According to HSE06 on r2SCAN+rVV10 geometries, polar Pca2₁ HfO₂ containing Sr on 3.12% of cation sites together with compensating O-site vacancies on 1.56% of O sites ((001) film at -3% biaxial strain, one quasi-random Hf31SrO63 cell, lowest unconstrained path found for polarization reversal in 32 formula units) (remark: not checked against measurements; the path passes a structure below both polar states) has a transition-state energy for polarization switching, relative to the initial polar state of 31.5 meV per formula unit. According to rev-vdW-DF2, N(CH₃)₂ loss from surface-bound Hf(N(CH₃)₂), with both fragments remaining adsorbed, on Hf/N-terminated HfN(100) (remark: the program warned about an electronic state) has a d(Hf–N) at the transition state for the bond being cleaved of 3.25 Å, an abs(ν_imag) at the TS, rigid slab of 98 1/cm, a net charge on the adsorbate at the saddle point (Bader partitioning) of -0.37 e and a ZPE(TS) − ZPE(reactant state) of -0.04 eV.